Computed values

1. O-vacancy defect near the interface of an amorphous Al2O3 film on amorphous SiO2, depth in a-SiO2 = 0.5 Å, relative to interface 1: DFT-r2SCAN (remark: one site in one model; shallow levels aren't counted; a lower state of another sort isn't counted) stable charge with the Fermi level at the VBM of amorphous Al2O3 2 e, stable charge with the Fermi level at the CBM of amorphous Al2O3 0.00 e